Au1 Ge2 Pd1 Sr1 (space group F222) by GAM => density of states N(E) averaged over approximately E_F ± 0.4 eV 0.473 states/eV per atom
Li1 O4 P1 Zn1 (space group I-4) by DFT-PBEsol => long-wavelength index of refraction (isotropic average) 1.654, optical anisotropy Δn (n_e − n_o) 0.021
Bi1 Sc1 Se3 (space group P21/m) by PET-OMAD-S+D3(BJ) (machine-learned potential) (remark: without LO-TO splitting) => highest optical phonon frequency at Γ 280 cm-1
H2 O2 S1 Se1 Y2 (space group Pm), in the unit cell of In2H2O2SeS by DFT (r2SCAN) (remark: without LO-TO splitting) => highest optical phonon frequency at Γ 3413 cm-1